Computed values

triclinic RbCoNpN₃ in P-1
functional: r2SCAN
total magnetic moment per atom: 0.0 Bohr magnetons per atom

monoclinic NaLiNi(PO₄)F in P2₁/c
functional: r²SCAN+U
total magnetic moment per atom: 0.2 Bohr magnetons per atom

tetragonal MnNi₅P in P4/mmm
functional: r2SCAN
total magnetic moment per atom: 0.6 Bohr magnetons per atom

monoclinic Mn₇Fe₃ in P2₁
functional: r2SCAN
total magnetic moment per atom: 1.1 Bohr magnetons per atom

orthorhombic dichromium carbide in Pnnm
functional: r2SCAN
total magnetic moment per atom: 0.0 Bohr magnetons per atom

tetragonal MgV₄Ru₅ in P4/mmm
functional: r2SCAN
total magnetic moment per atom: 0.1 Bohr magnetons per atom

orthorhombic Sc₂Co₂In in Immm
functional: r2SCAN
total magnetic moment per atom: 0.0 Bohr magnetons per atom

tetragonal Sc₉HfIn₂ in P4/mmm
functional: r2SCAN
total magnetic moment per atom: 0.3 Bohr magnetons per atom

tetragonal cobalt(III) phosphate in I-4
functional: r²SCAN+U
total magnetic moment per atom: 0.0 Bohr magnetons per atom

Y2V2Fe15 in R-3m
functional: r2SCAN
total magnetic moment per atom: 1.7 Bohr magnetons per atom

monoclinic Mn₅Pd₆Sb in P2/m
functional: r2SCAN
total magnetic moment per atom: 0.0 Bohr magnetons per atom

orthorhombic Cr₂CoRu in Pmmm
functional: r2SCAN
total magnetic moment per atom: 0.8 Bohr magnetons per atom

rhombohedral BaScF₆ in R-3m
functional: r2SCAN
total magnetic moment per atom: 0.1 Bohr magnetons per atom

trigonal CuMnOsO₆ in P-31c
functional: r²SCAN+U
total magnetic moment per atom: 0.4 Bohr magnetons per atom

cubic NbVMn₂ in Fm-3m
functional: r2SCAN
total magnetic moment per atom: 0.3 Bohr magnetons per atom